Q: What does r2SCAN+rVV10 give for Cl-substituted hexagonal La2O3(0001), initially bare, with 0.8 O per nm² each swapped for 2 Cl (cell area 1.20 nm²) (remark: from a provisional projection)?
A: The back-bond strength as mean ICOHP before modification, La–O bonds that stay intact at surface La bonding to 1 added Cl is -3.12 eV and the ICOHP_avg,after of retained La–O back bonds for surface La coordinated by 1 added Cl is -3.29 eV.

Q: What does r2SCAN+rVV10 give for acetylacetone (enol) adsorbed on GaN(0001), with three F for every four top Ga atoms (coverage 0.95 per nm², intact) (remark: the slab has an unscreened polarization field; a bond of the surface opens)?
A: The Bader charge on the adsorbate (net, positive for electron loss) is 0.20 e and the adsorption-induced vacuum level shift is -1.22 eV.

Q: What does rev-vdW-DF2 + harmonic transition-state theory give for H diffusing outward at the Mo/Si-terminated (110) surface of MoSi2 in its tetragonal form (1.9 hydrogen atoms nm⁻², deeper (2.15–4.3 Å) to shallow (≤ 2.15 Å) subsurface site, each the most stable in its range, no quantum tunneling) (remark: not checked against measurements)?
A: The log10 k (k in s⁻¹) at 200 °C is 8.2, the log10 k (k in s⁻¹) at 300 °C is 9.1 and the log10 k (k in s⁻¹) at 400 °C is 9.7.

Q: What does DFT-PBEsol give for Ti2AlN (space group P63/mmc) (MAX phase, tensile loading along [10-10] under uniaxial-stress conditions)?
A: The Cauchy stress at 1% tensile strain is 2.88 GPa, the Cauchy stress at 2.5% tensile strain is 6.85 GPa, the Cauchy stress at 5% tensile strain is 12.4 GPa, the Cauchy stress at 7.5% tensile strain is 16.7 GPa, the Cauchy stress at 10% tensile strain is 20.1 GPa and the Cauchy stress at 12.5% tensile strain is 22.7 GPa.